DFT results

Formula	Case	Theory	Remark	Slab kinetic energy at 1.3 fs [eV]	Slab kinetic energy at 16.5 fs [eV]	Slab kinetic energy at 30.6 fs [eV]	Slab kinetic energy at 44.8 fs [eV]	Slab kinetic energy at 59 fs [eV]	Slab kinetic energy at 73.9 fs [eV]
pristine Pt(111)	one impact of a neutral 14.3 eV Xe atom, angle to normal: 45°, impact parameters: 1.08 Å and 1.87 Å (two top-layer Pt atoms), slab temperature: 0 K, depth origin: topmost host atom, positive downward	r²SCAN molecular dynamics	one trajectory, not a mean	0.00	0.00	0.00	0.00	0.01	0.12